{"formula": "unsupported 6-cation-layer slab model of the rutile (P42/mnm) GeO2 (101) surface", "case": "2×1 supercell, 6 H2O adsorbed on each surface per 46 Å² cell", "xc": "one-shot HSE06 on r2SCAN+rVV10 orbitals and geometries", "remark": "not checked against measurements; some molecules are loosely bound and turn easily; sensitive to the arrangement of H; the k-mesh can miss a band edge", "electron affinity (EA) based on the bulk conduction band edge, averaged over the top and bottom surfaces [eV]": 3.49}
{"formula": "antipolar orthorhombic (Pbca) Hf0.5Zr0.5O2 with Sc on 9.38% of the cation sites and P on 9.38% of the cation sites", "case": "stress-free, one quasi-random Hf13Zr13Sc3P3O64 cell", "xc": "r2SCAN+rVV10", "ECN(Sc)": 6.3, "average length of bonds to Sc [Å]": 2.152, "ECN(Hf)": 6.5, "average length of bonds to Hf [Å]": 2.123, "ECN(Zr)": 6.4, "average length of bonds to Zr [Å]": 2.133}
{"formula": "Al2O3/cation-terminated In0.5Ga0.5As(001)", "case": "Al atom (bonded to 4 O at 1.75 to 1.80 Å; 2.0 Å from the defect's centre; 3.4 Å into the amorphous Al2O3 from the interface) at an O vacancy (charge +2; 1.7 Å into the amorphous Al2O3 from the interface) in a stack", "xc": "HSE06 ΔSCF", "remark": "atoms' shifts narrowly missed their lab check; one small model of the interface; the alloy is an ordered stand-in; the frozen core made Al's shifts 12% off in test molecules", "ΔBE (Al 2p, same atom, with defect minus without) [eV]": 1.52}
{"formula": "bixbyite yttrium oxide", "case": "O vacancy neighboring Ge replacing Y (V_O–Ge_Y), lowest-energy structure taken separately for each charge", "xc": "hybrid DFT (HSE06)", "remark": "an unsure charge correction; energies and stresses disagree on it; its two charges lie on unlike sites or axes; not checked against measurements", "rate of change with pressure of ET − EV for the (+3/+1) level [meV/GPa]": 1, "d[EC − ε(+3/+1)]/dP [meV/GPa]": 28}
{"formula": "Ge(001)-(2×1) with all other surface sites capped by Cl", "case": "reaction F* + H* → HF(g) (recombinative desorption) at the two atoms of one dimer (Ge-F and Sn-H), cell cross-section 2.56 nm² parallel to the surface", "xc": "transition-state theory on HSE06-D3(BJ)//r2SCAN+rVV10 with a ωB97M-V cluster correction", "remark": "r2SCAN+rVV10 missed its lab check on barriers", "log10 of the rate constant in s⁻¹ at 300 °C": -2.8, "log10 of the rate constant in s⁻¹ at 400 °C": -0.4, "log10 of the rate constant in s⁻¹ at 500 °C": 1.3}
{"formula": "V_As–F complex near the pseudomorphic In0.5Ga0.5As/InP(001) interface", "case": "0.8 Å from interface 1 on the In0.5Ga0.5As side", "xc": "hybrid DFT (HSE06)", "remark": "one site in one model; its depth differs with its charge; not checked against measurements", "passivation energy referenced to molecular F2 (negative = exothermic, EF at mid-gap of In0.5Ga0.5As) [eV]": -3.96, "passivation energy ΔE_pass with HF as precursor and 1/2 H2 as by-product (negative = exothermic), EF at midgap of In0.5Ga0.5As [eV]": -1.06}
{"formula": "bcc Fe", "sg": "Im-3m", "case": "Pd on Fe's site", "xc": "RPBE", "remark": "this method missed its lab check", "relaxation volume ΔV_rel [Å^3]": 9.4, "strain derivative of the formation energy under tensile biaxial strain in the (110) plane [meV/%]": -115, "formation energy change per unit tensile strain under [100] uniaxial stress [meV/%]": -31}
{"formula": "amorphous In-Ga-Zn-O (In:Ga:Zn = 2:1:3)", "case": "O atom (bonded to 2 In and 2 Zn at 2.00 to 2.19 Å), no defects, quench #7", "xc": "HSE06 on r2SCAN geometries", "remark": "such values missed their lab check; a learned potential made the glass", "NQCC C_Q for ¹⁷O [MHz]": -3.23}
{"formula": "Al3Ti", "sg": "I4/mmm", "case": "free-standing 1.58 nm diameter [100] nanowire, D022 structure, 48 atoms per repeat, as Al36Ti12, 300 K, current along the wire", "xc": "RPBE on rescaled r2SCAN geometries", "remark": "not checked against measurements; functionals differ widely on its moments", "conductance in the ballistic limit [G₀]": 9.22, "ballistic electrical conductance divided by cross-section area [×10¹⁵ S/m²]": 0.355, "Sharvin conductance per unit area relative to the bulk value": 0.661, "σ/σ_bulk in the constant relaxation time approximation with τ = τ_bulk": 0.304, "majority-spin fraction of the ballistic conductance [%]": 52}
{"formula": "the reaction Mo((CH3)3CN)2* → Mo((CH3)3CN)* + (CH3)3CN* on Mo/Si-terminated tetragonal MoSi2(110)", "xc": "r2SCAN+rVV10//rev-vdW-DF2", "remark": "this method puts whole depositions too far uphill", "reaction energy with each species adsorbed separately [eV]": 0.37}
{"formula": "amorphous ternary oxide containing indium and zinc in a mole ratio of 2 to 1", "case": "Zn atom (bonded to 4 O; 3.85 Å from the defect) at interstitial H (charge -1; as H on metal; nearest metals Zn at 1.7 Å, In at 1.9 Å, Zn at 2.8 Å, Zn at 3.0 Å and Zn at 3.4 Å)", "xc": "HSE06 on r2SCAN geometries", "remark": "such values missed their lab check; a learned potential made the glass; usually not the lowest form at this charge; includes a lasting rearrangement of the glass", "C_Q (e²qQ/h) of ⁶⁷Zn [MHz]": 26.4}
{"formula": "pristine (111) facet of Au", "case": "ordered monolayer of the amine C6H7N (R-NH2 → RNH2*, R = phenyl)", "xc": "optB88-vdW on rev-vdW-DF2 geometries", "remark": "not checked against measurements; without the herringbone reconstruction; a small difference, which magnifies errors; at one density or more, not every molecule is bonded to the surface", "reaction energy per additional molecule as coverage goes from 3.43 to 3.92 nm⁻² (negative if favourable) [eV]": -1.8}
{"formula": "gas-phase conversion of RhCl(PF3)2 to Rh(SiHCl2)(PF3)2 via silylation by SiH2Cl2 with release of HCl", "xc": "ωB97X-D3(BJ)", "remark": "an atom bridges the metal and another atom in the product", "r(Rh–Si) for the bond formed in the first product [Å]": 2.26, "Rh-Si Mayer BO (bond formed, product 1)": 0.88, "q_Rh (Hirshfeld, product 1) [e]": -0.04}
{"formula": "OsAl", "sg": "#221", "case": "vacancy-assisted Ag migration, at an Al lattice site with a paired Al vacancy, rich limits bounded by the pure elements or by spontaneously forming vacancies, no competing compounds included", "xc": "PBEsol on r2SCAN geometries", "remark": "the same calculation in r2SCAN missed its lab check; an upper bound; diffusion in real samples may be far faster", "diffusion activation energy at the equilibrium vacancy concentration under Os-rich conditions [eV]": 4.93, "diffusion activation energy at the equilibrium vacancy concentration under Al-rich conditions [eV]": 5.63}
{"formula": "periclase (magnesium oxide)", "case": "N replacing O (N_O), charge state +4, Cs symmetry", "xc": "DFT (r2SCAN)", "average N–O bond length over 2 bonds to the defect N [Å]": 1.393, "total spin magnetic moment [μ_B]": 1}
{"formula": "coherent Si0.5Ge0.5/Si(001) heterostructure with Si0.5Ge0.5 strained to the substrate", "case": "Ge atom (bonded to 3 Si at 2.42 to 2.49 Å; 2.0 Å from the defect's centre; 0.8 Å into the Si0.5Ge0.5 from the interface) at a Si vacancy (charge -1; spin moment 1 μB; 2.1 Å into the Si0.5Ge0.5 from the interface) in a stack", "xc": "PBEsol ΔSCF on HSE06 geometries", "remark": "atoms' shifts narrowly missed their lab check; one small model of the interface; the mean of any spin-split line", "ΔBE (Ge 2p, same atom, with defect minus without) [eV]": -0.80}